DFT results

r2SCAN meta-GGA predicts that the dilute limit of Tc doping in HfRhSi [Pnma] has a heat of solution of Tc of -0.73 eV, a heat of solution of Tc at saturation of 0.06 eV and a change of volume by one atom of Tc of 1.6 Å³.

r2SCAN meta-GGA predicts that the dilute limit of Tc doping in Ti5N2 [C2/c] has a heat of solution of Tc of 0.44 eV, a heat of solution of Tc at saturation of 1.74 eV and a change of volume by one atom of Tc of -3.4 Å³.

r2SCAN meta-GGA predicts that the dilute limit of Tc doping in Ti4AlC3 [P63/mmc] has a heat of solution of Tc of -0.09 eV, a heat of solution of Tc at saturation of 1.00 eV and a change of volume by one atom of Tc of -4.4 Å³.